First-principles data

crystal  system  theory  remark  result
a-In-Ga-Zn-O (In:Ga:Zn = 4:1:1) containing an H_i defect  mean over sites  hybrid DFT (HSE06)  a learned potential made the glass; not checked against measurements; leaves out levels buried in the valence band, so may be too shallow; some of its traps are shallow in r2SCAN, and may ionise in a larger cell  filled Kohn-Sham defect level relative to the conduction band minimum (charge -1, as a hydroxyl beside two trapped electrons) -0.66 eV
an O vacancy in amorphous In-Zn oxide (In:Zn = 1:1)  mean over sites  HSE06 (relaxed in HSE06)  a learned potential made the glass; probably too shallow; leaves out levels buried in the valence band, so may be too shallow; some of its traps are shallow in r2SCAN, and may ionise in a larger cell  occupied Kohn-Sham defect level with respect to the conduction band edge, charge 0 -1.03 eV
oxygen vacancy in amorphous In–Ga–O (In:Ga = 1:2)  mean over 9 sites with 1 In + 2 Ga around the O site  hybrid DFT (HSE06)  a learned potential made the glass; probably too shallow; leaves out levels buried in the valence band; some of its traps are shallow in r2SCAN, and may ionise in a larger cell  occupied Kohn-Sham defect level with respect to the conduction band edge, charge 0 -1.66 eV